Compound; Symmetry; System; Method; Remark; Ionization energy [eV]
BaAlSnH; -; (11-20) thin film, about 11 Å thick (on the ordered crystal's own axes), with Cl for the outermost H; r²SCAN; -; 4.22
ScSeS; C2/m; (001) facet, 15.1 Å film; HSE; -; 5.61
Sr2ZnO3; C2/c; (001) facet, 5.9 Å film; optB88-vdW; -; 4.60
In3Ga2As3Sb2; Imm2; (100) facet, 8.6 Å film; GGA-PBEsol; -; 4.60
AgBO2; C2/c; (001) facet, 5.7 Å film; HSE; -; 7.44
Li2TeCl6; P-31m; freestanding sheet, 2 layers; vdW-DF3-opt1; -; 7.41
MgSnZn2O4; Cm; (010) facet, 8.4 Å film; LDA; doubtful: the cells may differ in a second way, such as a distortion that only some of them made, so their differences needn't come from the stated change; 4.50
Nb3AsP2; Fdd2; (010) facet, 14.3 Å film; BEEF-vdW; -; 4.22